crystal; symmetry; theory; result
RhNbTa2; P42/mmc; r2SCAN; "density of states at the Fermi level with spin-orbit coupling 0.45 per eV per atom; spin-orbit-corrected cohesive energy E_coh 7.01 eV per atom"
InMg2AgSe4; I-42m; r2SCAN+rVV10; "ab-plane hole mass 1.0 m₀; hole effective mass along the c axis 1.5 m₀"
YAu3Zn9; C2/m; r2SCAN; "CIE L* 83; CIELAB a* 6; b* value 9; chroma C* 11"
Bi2La3Sb; Immm; r2SCAN+rVV10; "G-modulus 31.6 GPa; Young's modulus 79.4 GPa; Poisson's ratio 0.26; calculated density 7.39 g/cc; bulk modulus under hydrostatic loading 54.4 GPa; universal anisotropy index A^U 1.6"